Computed values

[DFT (PBEsol)] Sr2FeO2F2 in I4/mmm, -3.6% uniaxial strain along [110], other dimensions held (remark: doubtful; without LO-TO splitting): highest phonon wavenumber at q = 0 (without LO–TO splitting) = 551 cm^-1
[CHGNet 0.3.0 (machine-learned potential)] RePt2 in Cmcm, No. 63 (remark: doubtful: it relaxed to a cell whose proportions differ from the given one's by over 8%; without LO-TO splitting): highest phonon wavenumber at q = 0 (without LO–TO splitting) = 159 cm^-1